Simulation summary

We ran HSE06 on r²SCAN geometries on a Zn atom (bonded to 4 O; 3.84 Å from the defect) at an O vacancy holding one H (charge -1; as H on metal; the missing O was bonded to 1 In and 2 Zn; nearest metals Zn at 1.9 Å, In at 2.2 Å, Zn at 2.4 Å, Ga at 3.0 Å and Zn at 3.5 Å) in amorphous InGaZnO4 (remark: such values missed their lab check; a learned potential made the glass; metals trap two of the electrons, and in HSE06 such forms are almost never as stable as charge +1) and found that its ⁶⁷Zn NQCC (C_Q) is 23.8 MHz. When a Zn atom (bonded to 4 O; 4.00 Å from the defect) (the higher in coupling of 2 such) at an O vacancy holding one H (charge -1; as H on metal; the missing O was bonded to 1 Ga and 3 Zn; nearest metals Zn at 1.4 Å, Zn at 1.9 Å, Zn at 2.0 Å, Ga at 2.3 Å and Zn at 3.3 Å) in amorphous gallium zinc oxide with an atomic Ga:Zn ratio of 1:5 is calculated with HSE06 on r²SCAN geometries (remark: such values missed their lab check; a learned potential made the glass; it may ionize in a larger cell; metals trap two of the electrons, and in HSE06 such forms are almost never as stable as charge +1), the ⁶⁷Zn NQCC (C_Q) is 27.6 MHz. When a Zn atom (bonded to 6 O; 3.35 Å from the defect) at an O vacancy holding one H (charge +1; as H on metal; the missing O was bonded to 1 In and 3 Zn; nearest metals Zn at 1.9 Å, Zn at 1.9 Å, Zn at 1.9 Å, In at 2.4 Å and Zn at 3.4 Å) in amorphous InGaZnO_x (In/Ga/Zn molar ratio 1/1/4) is calculated with r2SCAN (remark: such values missed their lab check; a learned potential made the glass), the ⁶⁷Zn NQCC (C_Q) is 14.9 MHz and the asymmetry ηQ of the quadrupole coupling tensor is 0.73. We ran HSE06 on r²SCAN geometries on a Zn atom (bonded to 4 O; 1.79 Å from the defect) at an O vacancy (charge +2; the missing O was bonded to 1 In, 1 Ga and 2 Zn; nearest metals Zn at 1.8 Å, In at 2.3 Å, Zn at 2.5 Å, Zn at 3.0 Å and Ga at 3.1 Å) in amorphous InGaZnO_x (In/Ga/Zn molar ratio 1/1/2) (remark: such values missed their lab check; a learned potential made the glass; includes a lasting rearrangement of the glass) and found that its ⁶⁷Zn NQCC (C_Q) is 36.1 MHz. We ran HSE06 on r²SCAN geometries on a Zn atom (bonded to 4 O; 4.00 Å from the defect) at interstitial H (charge +1; as a hydroxyl; nearest metals Zn at 2.4 Å, Zn at 2.5 Å, Zn at 2.5 Å, Zn at 2.6 Å and Ga at 2.8 Å) in amorphous InGaZnO_x (In/Ga/Zn molar ratio 1/3/6) (remark: such values missed their lab check; a learned potential made the glass) and found that its ⁶⁷Zn NQCC (C_Q) is 37.2 MHz. We ran HSE06 on r²SCAN geometries on a Zn atom (bonded to 4 O; 3.57 Å from the defect) at interstitial H (charge +1; as a hydroxyl; nearest metals Zn at 2.4 Å, Zn at 2.5 Å, Zn at 2.6 Å, Zn at 2.6 Å and Zn at 2.7 Å) in amorphous indium zinc oxide with an atomic In:Zn ratio of 1:5 (remark: such values missed their lab check; a learned potential made the glass; includes a lasting rearrangement of the glass) and found that its ⁶⁷Zn NQCC (C_Q) is 9.4 MHz. We ran LAK on r²SCAN geometries on a Zn atom (bonded to 4 O; 2.42 Å from the defect) at interstitial H (charge +1; as a hydroxyl; nearest metals Zn at 2.2 Å, Ga at 2.4 Å, Zn at 2.4 Å, In at 2.6 Å and In at 2.8 Å) in amorphous InGaZnO_x (In/Ga/Zn molar ratio 2/1/1) (remark: such values missed their lab check; a learned potential made the glass; the sign means little, as η is near 1) and found that its ⁶⁷Zn NQCC (C_Q) is -13.9 MHz. We ran r2SCAN on a Zn atom (bonded to 4 O at 1.84 to 2.33 Å) in amorphous gallium zinc oxide with an atomic Ga:Zn ratio of 1:1 (defect-free, quenched sample 2) (remark: such values missed their lab check; a learned potential made the glass) and found that its ⁶⁷Zn NQCC (C_Q) is -38.3 MHz and its asymmetry ηQ of the quadrupole coupling tensor is 0.57. We ran LAK on r²SCAN geometries on a Zn atom (bonded to 4 O; 2.53 Å from the defect) at interstitial H (charge +1; as a hydroxyl; nearest metals Zn at 2.4 Å, Zn at 2.5 Å, In at 2.5 Å, Zn at 2.5 Å and Ga at 2.6 Å) in amorphous InGaZnO_x (In/Ga/Zn molar ratio 5/1/6) (remark: such values missed their lab check; a learned potential made the glass; the sign means little, as η is near 1) and found that its ⁶⁷Zn NQCC (C_Q) is 9.2 MHz. We ran LAK on r²SCAN geometries on a Zn atom (bonded to 4 O; 3.47 Å from the defect) at an O vacancy (charge +2; the missing O was bonded to 1 Ga and 2 Zn; nearest metals Zn at 2.4 Å, Zn at 2.5 Å, Ga at 2.7 Å, In at 2.9 Å and Ga at 3.4 Å) in amorphous InGaZnO_x (In/Ga/Zn molar ratio 5/1/3) (remark: such values missed their lab check; a learned potential made the glass) and found that its ⁶⁷Zn NQCC (C_Q) is 33.3 MHz. When a Zn atom (bonded to 4 O; 2.63 Å from the defect) at interstitial H (charge +1; as a hydroxyl; nearest metals Zn at 2.3 Å, Zn at 2.4 Å, Zn at 2.4 Å, Zn at 2.6 Å and Zn at 2.6 Å) in amorphous indium zinc oxide with an atomic In:Zn ratio of 1:3 is calculated with HSE06 on r²SCAN geometries (remark: such values missed their lab check; a learned potential made the glass), the ⁶⁷Zn NQCC (C_Q) is 10.9 MHz. When a Zn atom (bonded to 4 O; 3.42 Å from the defect) at an O vacancy (charge +2; the missing O was bonded to 3 In; nearest metals In at 2.5 Å, In at 2.5 Å, In at 2.5 Å, In at 3.3 Å and Zn at 3.4 Å) in amorphous InGaZnO_x (In/Ga/Zn molar ratio 2/1/2) is calculated with HSE06 on r²SCAN geometries (remark: such values missed their lab check; a learned potential made the glass; includes a lasting rearrangement of the glass), the ⁶⁷Zn NQCC (C_Q) is 13.5 MHz.